Computed values

compound	system	theory	remark	result
Si dangling bond (backed by two O and one Si) with Al in place of the Si near the interface of SiO2 on Si(001) (model 2)	d_int = 0.9 Å (in a-SiO2, from interface #1)	TASK	one site in one model; a metastable level in HSE06; the defect moves or rebonds away from this site; the carrier is trapped on other atoms nearby; the same calculation in HSE06 missed its lab check	energy of the 0/-1 charge transition level above the valence-band maximum of silicon 0.54 eV
interstitial Si near the interface of HfO2/SiO2 on Si(001)	2.5 Å into the amorphous HfO2 from interface 2, the first interface of SiO2 with HfO2, bonded to 1 Hf + 3 O at charge +2, bonded to 1 Hf + 3 O at charge 0	hybrid DFT (HSE06)	one site in one model; a metastable level; not converged with the cell's size; this method missed its lab check	energy of the +1/0 charge transition level above the valence-band maximum of silicon 1.01 eV; distance of the (+1/0) trap level below EC of Si 0.11 eV; thermodynamic charge-state transition energy (+1/0) measured from the valence band top of amorphous SiO2 4.52 eV; thermodynamic transition level (+1/0), energy below the conduction band minimum of amorphous SiO2 2.96 eV; thermodynamic charge-state transition energy (+1/0) measured from the valence band top of amorphous HfO2 4.20 eV; thermodynamic transition level (+1/0), energy below the conduction band minimum of amorphous HfO2 1.35 eV